First-principles data

Formula  System  Theory  Remark  Result
bare monoclinic HfO2(-111) slab  one impact of a neutral 5 eV H atom, normal incidence, impact line 0.80 Å from an O atom 1.2 Å below the top and 1.59 Å from a Hf atom 1.2 Å below the top, slab at 0 K  r²SCAN+rVV10 on r²SCAN geometries  not checked against measurements; one trajectory, not a mean; too near zero to tell its sign  ΔE_final of the relaxed H-holding slab and everything that left it, at rest, relative to the untouched slab plus free H 0.14 eV
bare Cu(111) slab  one impact of a neutral 50 eV Ar atom, normal incidence, impact line 0.71 Å from one top Cu atom and 1.90 Å from another top Cu atom, slab at 0 K  RPBE on r²SCAN geometries  not checked against measurements; one trajectory, not a mean  energy of the relaxed post-impact slab and all outgoing species at rest, relative to the initial slab plus the isolated projectile 1.37 eV
Si0.5Ge0.5(100)-(2×1), with one Cl on each dimer atom  one impact of a neutral 25 eV Kr atom, incident along the normal, on a line that passes 0.53 Å from Cl 2.0 Å above the top and 1.22 Å from Ge at the top, slab at 0 K  r²SCAN+rVV10 on r²SCAN geometries  not checked against measurements; one trajectory, not a mean  energy of the relaxed post-impact slab and all outgoing species at rest, relative to the initial slab plus the isolated projectile 5.41 eV
bare W(100) slab  one impact of a neutral 25 eV He atom, normal incidence, impact line 1.86 Å from one top W atom and 1.99 Å from another top W atom, slab at 0 K  RPBE on r²SCAN geometries  not checked against measurements; one trajectory, not a mean  ΔE_final of the relaxed He-holding slab and everything that left it, at rest, relative to the untouched slab plus free He 6.48 eV
Cl-covered GaN(0001), θ = 0.75 per top Ga atom  one impact of a neutral 25 eV Xe atom, normal incidence, impact parameter 1.42 Å to Cl (1.8 Å above the top) and 0.16 Å to Ga (0.1 Å below the top), slab at 0 K  r²SCAN+rVV10 on r²SCAN geometries  not checked against measurements; one trajectory, not a mean; too near zero to tell its sign  energy of the relaxed post-impact slab and all outgoing species at rest, relative to the initial slab plus the isolated projectile 0.00 eV
surface obtained by adding 10.2 Cl atoms per nm² to pristine Si(100) with tilted dimers in p(2×2) order  one impact of a neutral 25 eV Ar atom, normal incidence, impact line 1.95 Å from a Cl atom 1.1 Å below the top and 1.75 Å from a Si atom 4.3 Å below the top, slab at 0 K  PBEsol on r²SCAN geometries  not checked against measurements; a longer run might end differently; one trajectory, not a mean  energy of the relaxed post-impact slab and all outgoing species at rest, relative to the initial slab plus the isolated projectile 0.78 eV
a-SiO2 with surface Si–CH3 groups (4.1 nm⁻²)  one impact of a neutral 25 eV Xe atom, 0° incidence, aim 0.1 Å from the highest Si atom, line of flight 1.28 Å from H at +1.7 Å and 1.40 Å from C at +0.8 Å relative to the top, T_slab = 0 K  r2SCAN  not checked against measurements; one trajectory, not a mean; a learned potential made the glass; too near zero to tell its sign  energy of the relaxed post-impact slab and all outgoing species at rest, relative to the initial slab plus the isolated projectile -0.07 eV
β-Si3N4(0001) slab carrying 6.0 OH and 6.0 NH per square nanometer  one impact of a neutral 50 eV Ar atom, 0° incidence, aim 0.1 Å from the highest Si atom, line of flight 0.96 Å from O at +1.2 Å and 1.84 Å from H at +1.1 Å relative to the top, T_slab = 0 K  RPBE on r²SCAN geometries  not checked against measurements; one trajectory, not a mean  energy of the relaxed post-impact slab and all outgoing species at rest, relative to the initial slab plus the isolated projectile 3.38 eV